Computed values

Q: What does r²SCAN + SOC give for electrons in TcP3 [Pnma] (remark: The undoped crystal's own electrons and holes change the coefficient by 10 μV/K or more up to 10¹⁹ per cm³ at 600 K and up to 10²⁰ at 900 K, and the second set's often at heavier doping and lower temperature too. Those values hang on the gap, and on giving electrons and holes the same relaxation time. r2SCAN usually makes a gap too narrow. HSE06 gives these bands a gap of 0.90 eV)?
A: The 600 K Seebeck coefficient when doped to 1e+18 carriers per cubic centimeter is -154 μV K⁻¹, the 600 K Seebeck coefficient when doped to 1e+19 carriers per cubic centimeter is -487 μV K⁻¹, the 600 K Seebeck coefficient when doped to 1e+20 carriers per cubic centimeter is -353 μV K⁻¹ and the 600 K Seebeck coefficient when doped to 1e+21 carriers per cubic centimeter is -173 μV K⁻¹.